Computed values

Crystal  System  Functional  Remark  Initial-state oxygen 1s core-electron binding energy minus its mean value in the film without defects [eV]  Initial-state chemical shift of the O 1s XPS binding energy from the same atom's defect-free value [eV]
InGaZnO4 (amorphous, quench rate = 270 K/ps)  O atom (bonded to 1 Ga and 2 Zn; to 1 In, 1 Ga and 2 Zn without the defect; 2.70 Å from the defect) at interstitial H (charge -1; as a hydroxyl; nearest metals Ga at 2.5 Å, Ga at 2.6 Å, Zn at 2.6 Å, Ga at 2.8 Å and Zn at 2.9 Å)  r²SCAN  not checked against measurements; a learned potential made the glass; it may ionize in a larger cell; metals trap two of the electrons, and in HSE06 such forms are almost never as stable as charge +1; without the cell's charged background, about 0.2 eV higher per unit of positive charge; with the core hole its sign may differ  0.25  -0.12